First-principles data

## Cu2Zn (space group #63), (001) surface, slab thickness = 9.2 Å
WC results
calculated energy band gap: 0.00 eV

## rock-salt RbF (space group Fm-3m), (001) surface, 14.4 Å film
r2SCAN results
mean nearest-neighbor separation: 2.786 angstrom
film thickness t from the outermost nuclear positions: 11.25 angstrom
shortest interatomic distance: 2.767 angstrom

## Bi2O2S (space group #139), neutral Va_Bi center, 25-atom host supercell, chemical potentials taken from the elemental phases
r2SCAN results
remark: doubtful: it includes the strain energy of another functional's geometry
defect formation enthalpy ΔH_f: 5.10 eV

## BaLiAgGeSe4 (space group #82), neutral Se_Ge center, simulation box of 32 atoms
r2SCAN results
average nearest-neighbor outward relaxation at the defect site: 0.165 angstrom
maximum change in position of a host atom: 0.176 angstrom

## Mg2ZnAl2Si3N8 (space group Pm)
PBEsol results
calculated energy band gap: 2.11 eV

## ScAlN2, (11-20) film, thickness ≈ 9 Å, indexed as {110} in the underlying cubic cell
PBE results
calculated energy band gap: 0.97 eV

## Ti2WMoSi4 (space group Pmm2), Ge substituting for Si (next to 1 Mo, 6 Si, 4 Ti and 1 W), under +1.5% of biaxial strain in the (001) plane (on the ordered crystal's own axes), 25% Ge
PBEsol results
electronic DOS in a window of about ±0.4 eV centered on the Fermi energy: 0.462 states/eV per atom

## LaYO3 (space group P3m1), neutral La vacancy, 30-atom cell
PBEsol results
total magnetic moment per cell: 2.999 Bohr magnetons
highest spin moment of any atom: 0.239 Bohr magnetons

## cubic GaSb, (110) surface, slab thickness = 11.0 Å
PET-OMat-S (machine-learned potential) results
γ_surf: 0.44 J/m2

## Au3AgCu2Sn2 (space group #6)
WC results
average volume per atom: 17.4 A^3/atom

## TiAl2, (010) film, ≈12-Å-thick layer
LDA results
electronic DOS in a window of about ±0.2 eV centered on the Fermi energy: 0.474 states/eV per atom

## ZrSnS2Se2 (space group #6)
PBE+D3(BJ) results
E_form: -0.93 eV atom⁻¹